First-principles data

We ran r2SCAN+rVV10 on a free-standing (-101) film of 8 cation layers cut from monoclinic (P21/c) HfO2 (with 1 × (O added as a peroxide) on each face per 35 Å² cell) (remark: not checked against measurements) and found that its mean bond length of O bound to 3 cations (at the surface) is 2.09 Å, its mean Bader charge of O bound to 3 cations (at the surface) is -1.30 e, its mean bond length of peroxide O bound to 1 cation (at the surface) is 1.98 Å, its mean Bader charge of peroxide O bound to 1 cation (at the surface) is -0.56 e, its mean bond length of peroxide O bound to 2 cations (at the surface) is 2.23 Å and its mean Bader charge of peroxide O bound to 2 cations (at the surface) is -0.70 e.

We ran r2SCAN+rVV10 on a free-standing (110) film of 8 cation layers cut from monoclinic (P21/c) Hf0.5Zr0.5O2 (Hf and Zr in alternate planes, with 1 H2O taken up on each face per 38 Å² cell) (remark: not checked against measurements; sensitive to the arrangement of H) and found that its mean bond length of O bound to 3 cations (at the face with the lower vacuum level) is 2.10 Å, its mean Bader charge of O bound to 3 cations (at the face with the lower vacuum level) is -1.30 e, its mean bond length of OH bound to 1 cation (at the face with the lower vacuum level) is 2.04 Å, its mean Bader charge of OH bound to 1 cation (at the face with the lower vacuum level) is -0.68 e, its mean bond length of OH bound to 2 cations (at the face with the lower vacuum level) is 2.14 Å and its mean Bader charge of OH bound to 2 cations (at the face with the lower vacuum level) is -0.69 e.